Simulation summary

tetragonal Sn<sub>3</sub>PbSSeTe<sub>2</sub> (space group I4mm, tetragonal) by DFT-PBEsol (remark: doubtful: the cell and its end members may not have kept one structure) => energy of mixing from Pb4SSeTe2 and Sn4SSeTe2 in the P4mm structure 2.732 meV/atom